Formula & Symmetry & System & Method & Remark & Result & measured \\
\hline
wurtzite gallium(III) phosphide(11-20) slab & - & film 3.8 angstroms in thickness & rSCAN & doubtful: it includes the strain energy of another functional's geometry & specific surface energy 0.7 J/m2 & GaP (F-43m): surface energy 0.94 J/m² ((110) face, fracture energy, fracture experiments) \\
CaPdAuSi2 & F222 & - & DFT (PBEsol) & - & average volume per atom 18 A^3/atom & - \\